Formula, Case, Method, Remark, Adsorption energy of the reacted state relative to the gas-phase molecule (negative if exothermic) [eV]
"AlMe3 adsorbed on Si(100)-(2×1), with one F on each dimer atom", "coverage 0.85 per nm², reacted: split into AlC2H6F (with F from the surface, on F) and CH3 (on Si), 1 Al-C bond opened", RPBE-D3//r2SCAN+rVV10, "not checked against measurements; counts from the monomer, though the vapour can be largely dimers; other products may be lower", -1.79